DFT results

H-terminated Si(100)-(2×1) with one H per dimer atom, reaction Si-H* + SiMe3(NMe2) → Si-NMe2* + SiHMe3 (ligand's swap with surface hydrogen), cell cross-section 1.18 nm² parallel to the surface | r2SCAN+rVV10 (remark: not checked against measurements) | adsorption energy before reaction (negative if bound) -0.43 eV | reaction energy (from the separated reactants to the separated products) -0.03 eV | reaction energy (from the separated reactants to the adsorbed products, before desorption) -0.31 eV | desorption energy of the gaseous product 0.29 eV
2×1-reconstructed Si0.5Ge0.5(100) surface, one H per dimer atom, etch step H2O2(g) → H2O (near the surface, with no covalent bond to it) + O (on its neighbour Si and a further Si), with the surface's Si-Si parted (the first reaction of H2O2 near the Ge-Si back bond of (*Si)2(*SiH)GeH), at a site where one Si atom starts bonded to Si at 2.35, Ge at 2.38, Ge at 2.40, Ge at 2.41 Å, 1.22 nm² cell | RPBE//r2SCAN+rVV10 (remark: not checked against measurements; one random arrangement of the alloy) | adsorption energy before reaction (negative if bound) 0.12 eV | reaction energy (from the separated reactants to the product) -4.06 eV
α-AlF3(01-12) + 1 AlF3, ligand transfer F* + AlCl2(CH3) → Cl* + AlFCl(CH3), which hands Cl to the added Al atom (originally bonded to 5 F), simulation cell with a 1.92 nm² cross-section parallel to the surface | rev-vdW-DF2//r2SCAN+rVV10 (remark: not checked against measurements) | adsorption energy before reaction (negative if bound) -2.32 eV | reaction energy (from the separated reactants to the separated products) 0.24 eV | reaction energy (from the separated reactants to the adsorbed products, before desorption) -1.24 eV | desorption energy of the gaseous product 1.48 eV | reaction energy (from the separated reactants to the separated products, in the surface's lowest form found) 0.06 eV
AlN(10-10) clean surface, reaction GaCl3(g) → GaCl2* + Cl* (dissociative adsorption; GaCl2 goes to the N atom and Cl to the Al atom) at two bonded surface atoms (bare Al and bare N), cell cross-section 1.23 nm² parallel to the surface | RPBE//r2SCAN+rVV10 (remark: not checked against measurements) | adsorption energy before reaction (negative if bound) -2.44 eV | reaction energy (from the separated reactants to the product) -2.64 eV
α-quartz SiO2(0001) with 9.7 geminal silanols per nm², etch step (*O)Si(OH)3 + HCOOH(g) → *OH + Si(OCHO)(OH)3(g) (HCOOH breaking the last Si-O back bond; once the site has reacted with 1 H2O), 1.44 nm² cell | ωB97M-V//r2SCAN+rVV10 with a CCSD(T) cluster correction (remark: not checked against measurements) | adsorption energy before reaction (negative if bound) -0.69 eV | reaction energy (from the separated reactants to the separated products) 0.99 eV | reaction energy (from the separated reactants to the adsorbed products, before desorption) -0.16 eV | desorption energy of the gaseous product 1.15 eV
hydroxylated HfO2 (monoclinic) (-111), 2.3 terminal + 2.3 bridging OH/nm^2, reaction O-H* + TiCl4 → O-TiCl3* + HCl (first ligand exchange), cell cross-section 1.31 nm² parallel to the surface | ωB97M-V//r2SCAN+rVV10 (remark: not checked against measurements) | adsorption energy before reaction (negative if bound) -1.98 eV | reaction energy (from the separated reactants to the separated products) -1.96 eV | reaction energy (from the separated reactants to the adsorbed products, before desorption) -2.27 eV | desorption energy of the gaseous product 0.31 eV
β-Si3N4 (0001) surface with NH2 and NH densities of 6.0 and 6.0 nm⁻², respectively, reaction Hf-N-H* + AlCl3 → Hf-N-AlCl2* + HCl (next cycle's ligand exchange; following N-H* + HfCl4 → N-HfCl3* + HCl and then N-HfCl3* + NH3 → N-HfCl2(NH2)* + HCl and then N-HfCl2(NH2)* + NH3 → N-HfCl(NH2)2* + HCl and then N-HfCl(NH2)2* + NH3 → N-Hf(NH2)3* + HCl; the grafted Hf is bonded to one N and two NH2 of the surface), cell cross-section 1.50 nm² parallel to the surface | r2SCAN+rVV10 (remark: not checked against measurements) | adsorption energy before reaction (negative if bound) -3.20 eV | reaction energy (from the separated reactants to the separated products) -1.50 eV | reaction energy (from the separated reactants to the adsorbed products, before desorption) -1.98 eV | desorption energy of the gaseous product 0.48 eV
hydroxylated wurtzite ZnO(0001), with 5.6 bridging OH per nm², reaction O-H* + SiMe3(NMe2) → O-SiMe3* + HNMe2 (first ligand exchange), 1.08 nm² cell | RPBE//r2SCAN+rVV10 (remark: not checked against measurements; a more strongly bound state lies off this path; the polar slab has an unscreened field) | adsorption energy before reaction (negative if bound) 0.41 eV